First-principles data

Q: What does r2SCAN+rVV10 give for Sr8AgBi5 (space group I-4)?
A: The E(VB) − E(VB−1) is 0.00 eV.

Task: estimate the r2SCAN result for C15 TiCo2.
Answer: bulk modulus B 178 GPa

In the lab, TaF5 (C2/m) shows a formation enthalpy of -1905 kJ/mol, or -3.2907 eV/atom (298 K). In the lab, TaF5 (monoclinic, C2/m) shows a density of 5.19 g/cm³ (single crystal).
Task: estimate the r2SCAN+rVV10 result for TaF5 (space group Pnma).
Answer: E_hull 16 meV per atom, cohesive energy (E_coh) 5.60 eV/atom, mass per unit volume 5.07 g/cm³ and E_form (SOC) -3.469 eV/atom

Q: What does r2SCAN+rVV10 give for RhSnS3 (space group P21/m)?
A: The CIE L* is 69, the a* (CIELAB colour) is 1, the CIELAB b* is 1 and the C*_ab is 1.

Q: What does r2SCAN give for Y2Ag5 (space group Ibam)?
A: The 4d-projected electron count per Y site in the occupied bands is 2.1, the occupied Y 4d band center relative to the Fermi level is -2.09 eV, the 4d-projected electron count per Ag site in the occupied bands is 9.8 and the occupied Ag 4d band center relative to the Fermi level is -5.13 eV.

Task: estimate the r2SCAN result for Ca2Pd4CuGa3 (space group P-4m2).
Answer: ρλ product along the least favorable axis 16.6 ×10⁻¹⁶ Ω m²

Task: estimate the r2SCAN result for ScHfRu2 (space group P4/mmm).
Answer: ε_2 at 0.5 eV excluding the intraband (Drude) term 26, ε_2 at 0.75 eV excluding the intraband (Drude) term 13, ε_2 at 1 eV excluding the intraband (Drude) term 4.1, ε_2 at 1.25 eV excluding the intraband (Drude) term 4.3, ε_2 at 1.5 eV excluding the intraband (Drude) term 12 and ε_2 at 2 eV excluding the intraband (Drude) term 19

Task: estimate the r2SCAN+rVV10 result for Tl2BaThS4 (space group P2/m).
Answer: m_e* 1.10 m0